Simulation summary

IrSi thermal ALD (Ir(CH2CHCH2)3 → SiH2I2 pulse sequence) on IrSi(011) (Si-terminated, b < a < c), doses: 10 Pa for 2 s then 100 Pa for 10 s, with 5 s purges / a mean-field microkinetic model on r²SCAN+rVV10//rev-vdW-DF2 (worse than guessing on published processes) (remark: this model missed its lab check; growth from the precursor alone may be false; the model has no sink for the precursor's carbon, so any that stays limits growth; some by-products' volatility is assumed; no growth of IrSi, with solid SiC favoured; that may be false, as this functional puts deposition too far uphill; not yet steady) / net Ir growth per cycle (100 °C): 0.00 atoms/nm² / net Si growth per cycle (100 °C): 0.00 atoms/nm²
gas-phase dissociative ionization e⁻ + Sc(OMe)3 → Sc(OMe)2⁺ + OCH3 + 2 e⁻ / r²SCAN-D4//ωB97X-D3(BJ) (remark: not checked against measurements) / thermochemical threshold energy at 0 K: 10.27 eV
AlN:P (wurtzite, 2.08% of anion sites substituted), Al48PN47 cell at its equilibrium lattice parameters / r²SCAN+rVV10 / static permittivity perpendicular to c (at fixed strain): 7.91 / static permittivity along c (at fixed strain): 9.42
the reaction CN* → C* + N* on Ir(111) / r²SCAN+rVV10//rev-vdW-DF2 (remark: not checked against measurements) / reaction energy (each species adsorbed separately): -0.60 eV
an isolated pair of neutral Y and Ag atoms, lowest electronic state found, relative to the separate atoms / scalar-relativistic ωB97M-V (remark: not checked against measurements) / interaction energy (1.3 Å apart): 53.46 eV / interaction energy (1.4 Å apart): 35.14 eV / interaction energy (1.5 Å apart): 23.15 eV / interaction energy (1.6 Å apart): 15.23 eV / interaction energy (1.8 Å apart): 6.500 eV / interaction energy (2 Å apart): 2.329 eV
shorted metal-ferroelectric-metal structure of Pca2_1 Hf0.5Zr0.5O2(001) with W(110) as top and bottom electrodes, 8 cation planes thick, ordered alloy, bcc W strained to fit the film, abrupt single-domain model, polarization counted from cubic fluorite, with 1/6 O added for each outermost cation at its top interface, polarized toward the top interface, at the interface that the polarization points away from / r²SCAN+rVV10 (remark: not checked against measurements) / distance from the film's outermost cations to the electrode's first plane: 2.80 Å / buckling of the electrode's first plane: 0.23 Å / Bader charge of the nearer half of the electrode: 3.24 e/nm² / mean Bader charge of the film's outermost O: -1.25 e / greatest height of the film's O beyond its outermost cations: 1.49 Å
interstitial H near the interface of Si4O5N2 on Si(001), 0.5 Å into the amorphous Si4O5N2 from interface 1, bonded to 1 Si at charge +1, bonded to 1 Si at charge -1, Fermi level at the VBM of Si, against H2 molecules / HISS (remark: one site in one model; includes a wider rearrangement of the stack; not checked against measurements) / formation energy (charge +1): -0.49 eV
gas-phase reaction SiCl3OCH(CH3)2 → CH3CHCH2 + SiCl3OH / rev-vdW-DF2//PBE0-D3(BJ) (remark: not checked against measurements) / reaction enthalpy at 298 K: 67.2 kJ/mol
gas-phase dissociative ionization e⁻ + In(MeCp)Me2 → In(MeCp)Me + CH3⁺ + 2 e⁻ / ωB97M-V//ωB97X-D3(BJ) (remark: not checked against measurements) / thermochemical threshold energy at 0 K: 12.28 eV
the gas-phase dissociative electron attachment e⁻ + SnCl2(OtBu) → SnCl2⁻ + OtBu / PBE0-D3(BJ)//ωB97X-D3(BJ) (remark: not checked against measurements) / thermochemical threshold energy at 0 K: -0.24 eV
the aqueous cleavage of the Si-O bond of Si(OH)3-OSiH3 (a cluster model of SiO2) by HO2⁻ (keeping its O-O bond), 3 further explicit waters, etchant at 1 mol/L, associative path / PBE0-D3(BJ)/SMD//B3LYP-D4 (remark: this method missed its lab check) / Gibbs energy barrier at 25 °C (largest rise from the reactants or any minimum reached first): 69.5 kJ/mol / log10 of the Eyring rate per bond in s⁻¹ (25 °C, 1 mol/L of etchant): 0.6
InGaZnO4 [P2/m], Hf on In's site next to a vacancy of In, with its cations ordered, in its lowest form at each charge / HSE (remark: the supercell may bias an open shell's anisotropy; not checked against measurements) / slope of the formation energy with tensile biaxial strain in the (001) plane (charge -1, Fermi level at the valence band top): 26 meV/% / slope of the formation energy with tensile strain under uniaxial stress along [100] (charge -1, Fermi level at the valence band top): 22 meV/%
monoclinic (P21/c) Hf0.5Zr0.5O2 with Ba on 6.25% of the cation sites and compensating vacancies on 3.12% of the O sites, stress-free, one quasi-random Hf15Zr15Ba2O62 cell / HSE (remark: not checked against measurements) / shortest edge of the pseudocubic cell: 5.131 Å / middle edge of the pseudocubic cell: 5.254 Å / longest edge of the pseudocubic cell: 5.326 Å
amorphous In-Ga-Zn oxide (In:Ga:Zn = 2:1:1), Ga atom (bonded to 4 O; 2.52 Å from the defect) at an O vacancy holding one H (charge +1; as H on metal; the missing O was bonded to 2 Ga and 1 Zn; nearest metals Ga at 1.8 Å, Zn at 1.9 Å, Ga at 2.6 Å, Ga at 2.7 Å and Ga at 3.7 Å) / LAK on r²SCAN geometries (remark: such values missed their lab check; a learned potential made the glass) / quadrupole coupling C_Q of ⁷¹Ga: 33.6 MHz
a-Ga-Zn-O (cation ratio Ga:Zn = 1:1), Zn atom (bonded to 4 O at 1.96 to 2.05 Å), defect-free, melt-quenched sample 1 / HSE06 on r²SCAN geometries (remark: such values missed their lab check; a learned potential made the glass) / quadrupole coupling C_Q of ⁶⁷Zn: 20.7 MHz
the reaction Al(CH3)I* → Al(CH3)* + I* on Mo(111) / r²SCAN+rVV10//rev-vdW-DF2 (remark: this method puts whole depositions too far uphill) / reaction energy (each species adsorbed separately): -0.67 eV
heavily doped Si (Fd-3m) with Sb substituting for 1.56% of the host atoms (7.7×10²⁰ cm⁻³), periodic neutral impurities, r2SCAN lattice of the undoped host, spin-orbit coupling neglected / LAK on r²SCAN geometries (remark: the same calculation in HSE06 missed its lab check) / theoretical change in the band gap (undoped host with as many electrons in jellium): -0.004 eV / optical effective mass (undoped host with as many electrons in jellium): 0.375 m_e / unscreened plasma energy (undoped host with as many electrons in jellium): 1.69 eV
H loss from cyclo[CH(O)CH2CH2CHCHCH2CH2CH]* to the surface, giving cyclo[CCH2CH2CH(O)CHCH2CH2CH]* + H*, on Rh(211) / r²SCAN+rVV10//rev-vdW-DF2 (remark: not checked against measurements; the slab's lower magnetic state isn't used) / reaction energy (each species adsorbed separately): -0.23 eV
Br-transfer step from adsorbed Al(CH3)Br to the W(110) surface, Al(CH3)Br* → Al(CH3)* + Br* / RPBE//rev-vdW-DF2 (remark: a bond is so stretched that an adsorbate may be little more than its pieces) / activation barrier from the adsorbed reactant: 0.02 eV
amorphous InGaZnO_x (In/Ga/Zn molar ratio 1/2/1), O atom (bonded to 1 In, 1 Ga and 1 Zn at 1.79 to 2.11 Å), defect-free, melt-quenched sample 1 / r²SCAN (remark: such values missed their lab check; a learned potential made the glass) / quadrupole coupling C_Q of ¹⁷O: 6.06 MHz / field-gradient asymmetry η: 0.18
atomic H adsorbed on hydroxylated monoclinic HfO2(-111), with 2.3 terminal OH and 2.3 bridging OH per nm², at an adsorbate coverage of 0.76 per square nanometre / r²SCAN+rVV10 (remark: a bond of the surface opens) / deformation energy of the surface: 1.38 eV / interaction energy of the deformed adsorbate and surface: -2.18 eV / nonlocal dispersion term of the adsorption energy: -0.06 eV / zero-point energy change on adsorption: 0.31 eV / highest harmonic wavenumber of the adsorbate: 3670 cm-1
Al3Ni [Pnma], Cl on Al's site, the 4c Al site / r²SCAN + defect scattering theory (remark: not checked against measurements) / residual resistivity in the dilute limit (averaged over directions): 37.2 μΩ cm per at.% / residual resistivity in the dilute limit (along a): 44.0 μΩ cm per at.% / residual resistivity in the dilute limit (along b): 28.4 μΩ cm per at.% / residual resistivity in the dilute limit (along c): 39.1 μΩ cm per at.%
elementary step Ir(C2H4)2* → Ir(C2H4)* + C2H4* on IrAl(110) with mixed Al/Ir termination / rev-vdW-DF2 (remark: this method puts whole depositions too far uphill) / reaction energy (each species adsorbed separately): -0.13 eV
gas-phase dissociative ionization e⁻ + Ni(CO)3(thf) → Ni(CO)2(thf) + CO⁺ + 2 e⁻, thf: tetrahydrofuran / PBE0-D3(BJ)//ωB97X-D3(BJ) (remark: not checked against measurements) / thermochemical threshold energy at 0 K: 15.07 eV